DFT results

Compound; Space group; Case; Functional; Typical nearest-neighbor distance d(N–N) [angstrom]; Typical nearest-neighbor distance from N to Co [angstrom]; Typical nearest-neighbor distance d(Co–Co) [angstrom]
Co; P63/mmc; randomly placed interstitial N atoms, 12.0 per 100 lattice sites, begun with parallel moments; GGA-PBEsol; 2.67; 1.81; 2.41